First-principles data

(1 0 0) TlHBr2 surface (I4/mcm), 11.0 Å thick by HISS -> calculated E_g^dir 3.886 eV
Pt2Cu, thin (0001)-oriented layer, approximately 13 Å thick by DFT-LDA -> density of states N(E) averaged over approximately E_F ± 0.2 eV 1.036 states/eV per atom